Simulation summary

With PET-OMat-S (machine-learned potential), we obtain for trigonal ordered Sc<sub>0.5</sub>In<sub>0.5</sub>N (space group P3m1) a bulk modulus of 128 GPa. With PBEsol, we obtain for monoclinic CaTlSbI<sub>4</sub>Br<sub>2</sub> (space group C2) a bulk modulus of 14 GPa. With PBEsol, we obtain for hexagonal TiNiAs (space group P6<sub>3</sub>/mmc) a bulk modulus of 118 GPa. Calculations on hexagonal FrScSe<sub>2</sub> (space group P6<sub>3</sub>/mmc) with PBEsol yield a bulk modulus of 42 GPa. With PET-OMat-S (machine-learned potential), we obtain for tetragonal Zr<sub>3</sub>Ni<sub>2</sub>Ga (space group P4/mmm) a bulk modulus of 119 GPa. Calculations on triclinic AuBiW<sub>2</sub>O<sub>8</sub> (space group P-1) with PBEsol yield a bulk modulus of 94 GPa. Calculations on Zr4Si3Ge5 (space group Cm) with PET-MAD-S 1.6 (machine-learned potential) yield a bulk modulus of 106 GPa. With PBEsol, we obtain for Ta5VCN5 (space group P3m1) a bulk modulus of 345 GPa. Calculations on tetragonal CaCdSi (space group P4/nmm) with PET-OMAD-S (machine-learned potential) yield a bulk modulus of 56 GPa. Calculations on monoclinic Ga<sub>2</sub>SnTe<sub>4</sub> (space group C2/m) with r2SCAN (remark: doubtful: this method may have relaxed the cell to another structure than the given one) yield a bulk modulus of 20 GPa. Calculations on Cu2CdSiSe2Te2 (space group C2) with PET-MAD-S 1.6 (machine-learned potential) yield a bulk modulus of 57 GPa. With PBEsol, we obtain for orthorhombic Sr<sub>2</sub>ZnHg<sub>3</sub>Al<sub>4</sub> (space group Amm2) a bulk modulus of 62 GPa. With PBEsol, we obtain for hexagonal V<sub>2</sub>NAs (space group P6<sub>3</sub>/mmc) a bulk modulus of 224 GPa. With PET-OMAD-S (machine-learned potential), we obtain for trigonal WV<sub>2</sub>SiC<sub>4</sub> (space group P3m1) a bulk modulus of 219 GPa. Calculations on rhombohedral TiCrC<sub>2</sub> (space group R3m) with SevenNet-0 (machine-learned potential) yield a bulk modulus of 259 GPa. With SevenNet-0 (machine-learned potential), we obtain for F1 K2 Rb1 Te1 (space group P4/mmm, No. 123) a bulk modulus of 23 GPa.